Simulation summary

According to LDA, neutral Sn_i in ordered MgSn0.5Si0.5N2 (I-4) (32-site supercell, all Δμ = 0 relative to the elemental phases) (remark: doubtful: it includes the strain energy of another functional's geometry) has an E_f of 8.10 eV. At the rev-vdW-DF2 level, a neutral B vacancy (site 2 of 2) in BN (P-6m2) (36-atom cell, N-rich) shows an E_f of 7.33 eV.